compound & symmetry & case & functional & mean atomic volume [Å3/atom] \\
\hline
Ba₂SrZr₂SnO₉ & P3m1 & -2% isotropic strain within the (0001) plane & MACE-MPA-0 (machine-learned potential) & 14.5 \\
La₂Ag₃Au₃Al₄ & Amm2 & - & vdW-DF-C09 & 19.8 \\